Formula; System; Method; Remark; Result
amorphous InGaZnO4 of low density (5.53 g/cm³); "H atom (neighbours Zn at 1.69 Å (which has 4 O), In at 2.43 Å (4 O); nearest O at 2.27 and 2.60 Å) with the most spin in its sphere at interstitial H (charge 0; as H on metal; nearest metals Zn at 1.7 Å, In at 2.4 Å, Zn at 2.7 Å, Zn at 3.0 Å and Zn at 3.8 Å)"; HSE06 on r2SCAN geometries; "a learned potential made the glass; the structure isn't a minimum in HSE06; this form is never the stable one in HSE06"; site-projected s spin magnetisation (PAW sphere) 0.245 electrons
Sb-for-Ga substitution in a freestanding monolayer of GaS; -; hybrid DFT (HSE06); such sites, shapes and spins missed their lab check; "net spin magnetic moment (q = -2) 0.0 Bohr magnetons; separation between the Sb atom and its closest neighbour, S, for q = -2 2.52 Å; QB(Sb) at q = -2 0.09 e"